Calculated properties

Tl4AgPu3S8 [R-3m] by r²SCAN+rVV10 → Pu 5f PDOS per atom integrated over occupied states 5.1, Pu 5f-band center vs. EF (occupied states) -1.50 eV, S 3p PDOS per atom integrated over occupied states 4.5, S 3p-band center vs. EF (occupied states) -2.77 eV
Ga4NiCa [Cmcm, No. 63] by r2SCAN → Ni 3d PDOS per atom integrated over occupied states 8.9, Ni 3d-band center vs. EF (occupied states) -2.19 eV, Ga 4s PDOS per atom integrated over occupied states 1.2, Ga 4s-band center vs. EF (occupied states) -6.21 eV, Ga 4p PDOS per atom integrated over occupied states 2.2, Ga 4p-band center vs. EF (occupied states) -3.36 eV
BaGdAgTe2Se [Cmcm] by r²SCAN+rVV10 → Ag 4d PDOS per atom integrated over occupied states 9.8, occupied Ag 4d band center relative to the valence band maximum -4.14 eV, Ba 5p PDOS per atom integrated over occupied states 6.0, occupied Ba 5p band center relative to the valence band maximum -13.23 eV, Gd 5d PDOS per atom integrated over occupied states 1.9, Gd 4f PDOS per atom integrated over occupied states 7.1
Rh12Hf4P [Im-3m, No. 229] by r2SCAN → Hf 5d PDOS per atom integrated over occupied states 2.8, Hf 5d-band center vs. EF (occupied states) -2.93 eV, Rh 4d PDOS per atom integrated over occupied states 8.2, Rh 4d-band center vs. EF (occupied states) -2.83 eV, P 3p PDOS per atom integrated over occupied states 3.1, P 3p-band center vs. EF (occupied states) -6.47 eV
PbSn2Br6 [R-3m] by r²SCAN+rVV10 → Br 4p PDOS per atom integrated over occupied states 5.3, occupied Br 4p band center relative to the valence band maximum -2.29 eV
MnInF3 [Ama2] by r²SCAN+U → Mn 3d PDOS per atom integrated over occupied states 5.1, occupied Mn 3d band center relative to the valence band maximum -2.71 eV, In 5s PDOS per atom integrated over occupied states 1.7, occupied In 5s band center relative to the valence band maximum -1.77 eV, In 5p PDOS per atom integrated over occupied states 0.6, occupied In 5p band center relative to the valence band maximum -3.20 eV
Al3Nb2Hf4C3 [C2/c, No. 15] by r2SCAN → C 2p PDOS per atom integrated over occupied states 3.2, C 2p-band center vs. EF (occupied states) -3.85 eV
GaCuV4C2 [P-6m2, No. 187] by r2SCAN → Ga 4p PDOS per atom integrated over occupied states 2.3, Ga 4p-band center vs. EF (occupied states) -3.58 eV, C 2p PDOS per atom integrated over occupied states 3.3, C 2p-band center vs. EF (occupied states) -4.69 eV
SnZn3Au4La2 [P-4m2, No. 115] by r2SCAN → Zn 3d PDOS per atom integrated over occupied states 10, Zn 3d-band center vs. EF (occupied states) -7.48 eV, Sn 5s PDOS per atom integrated over occupied states 1.5, Sn 5s-band center vs. EF (occupied states) -7.77 eV, Sn 5p PDOS per atom integrated over occupied states 3.3, Sn 5p-band center vs. EF (occupied states) -3.17 eV
CsPb3Cl7 [C2/m] by r²SCAN+rVV10 → Cs 5p PDOS per atom integrated over occupied states 6.0, occupied Cs 5p band center relative to the valence band maximum -6.48 eV, Pb 6s PDOS per atom integrated over occupied states 2.0, occupied Pb 6s band center relative to the valence band maximum -5.92 eV, Pb 6p PDOS per atom integrated over occupied states 1.2, Cl 3p PDOS per atom integrated over occupied states 5.5
LaNi3Cu [Imma] by r2SCAN → La 5d PDOS per atom integrated over occupied states 2.3, La 5d-band center vs. EF (occupied states) -2.48 eV, La 4f PDOS per atom integrated over occupied states 0.2, La 4f-band center vs. EF (occupied states) -1.65 eV, Ni 3d PDOS per atom integrated over occupied states 8.9, Ni 3d-band center vs. EF (occupied states) -1.71 eV
GaPdV6 [Pm-3, No. 200] by r2SCAN → Ga 4p PDOS per atom integrated over occupied states 2.8, Ga 4p-band center vs. EF (occupied states) -3.09 eV
Ir3NpK2O12 [R-3m, No. 166] by r2SCAN → Ir 5d PDOS per atom integrated over occupied states 6.2, Ir 5d-band center vs. EF (occupied states) -4.69 eV, O 2p PDOS per atom integrated over occupied states 4.7, O 2p-band center vs. EF (occupied states) -3.72 eV
Zn6CuPt5 [P2/m, No. 10] by r2SCAN → Pt 5d PDOS per atom integrated over occupied states 9.3, Pt 5d-band center vs. EF (occupied states) -3.56 eV, Cu 3d PDOS per atom integrated over occupied states 9.8, Cu 3d-band center vs. EF (occupied states) -3.17 eV, Zn 3d PDOS per atom integrated over occupied states 10, Zn 3d-band center vs. EF (occupied states) -7.57 eV
SrAs2S4 [Cc, No. 9] by r²SCAN+rVV10 → As 4s PDOS per atom integrated over occupied states 1.8, occupied As 4s band center relative to the valence band maximum -10.31 eV, As 4p PDOS per atom integrated over occupied states 2.7, S 3p PDOS per atom integrated over occupied states 4.7, occupied S 3p band center relative to the valence band maximum -2.53 eV
GaRhCo2Sc4 [R-3m, No. 166] by r2SCAN → Ga 4s PDOS per atom integrated over occupied states 1.3, Ga 4s-band center vs. EF (occupied states) -6.57 eV, Ga 4p PDOS per atom integrated over occupied states 2.9, Ga 4p-band center vs. EF (occupied states) -2.17 eV